| compound | symmetry | case | functional | remark | lowest optical phonon at the zone centre (negative if imaginary) [cm⁻¹] |
|---|---|---|---|---|---|
| antiperovskite Mn₄N | Pm-3m, No. 221 | uniaxial strain ∥ [001]: +0.5% | PBEsol | doubtful | 113.5 |
| Ca₂HgNSb | P4/mmm, No. 123 | - | r2SCAN | - | 36.36 |
| Ga₇AlS₈ | P3m1, No. 156 | uniaxial strain ∥ [11-20]: +1% | rVV10 | - | 15.25 |
| In4AsP3 | Pm-3m | -2% uniaxial strain along [110] | HSE06 | - | 40.52 |